CdI2-type SnSe2
functional: WC
calculated electronic band gap: 0.25 eV
expt.: band gap = 1.0 eV (CdI2 type (C6), indirect)

CaTiO3 (R-3, no. 148)
functional: PBEsol+U
remark: doubtful
reciprocal of the direction-averaged inverse hole effective mass: 1.849 m_e

Bi4Sb2Te2S7, isolated sheet
functional: PBEsol
ΔE_mix vs. isostructural 2D Bi4Sb2Te9 and 2D Bi4Sb2S9: 42.32 meV/atom

MgSnO2(010) (P21/m, no. 11), 3.5 Å thin film
functional: LDA
calculated electronic band gap: 1.70 eV

spinel Hf3N4, neutral hafnium interstitial (Hf_i), 28-site supercell
functional: PBEsol
largest atomic shift in the host crystal: 0.533 angstrom

Ge2Si (P-1), neutral Si vacancy (next to 4 Ge), 24-atom cell, Ge-rich
functional: PBE+rVV10L
remark: doubtful: it includes the strain energy of another functional's geometry
E_form: 2.02 eV

BN (P-6m2), sheet, 3 layers
functional: PBE0@PBE
ionization potential: 6.97 eV

AlSb, neutral antisite aluminum on the antimony sublattice (Al_Sb) in a sheet, 36-site supercell
functional: r2SCAN
DOS near E_F (about ±0.4 eV): 0.463 states/eV per atom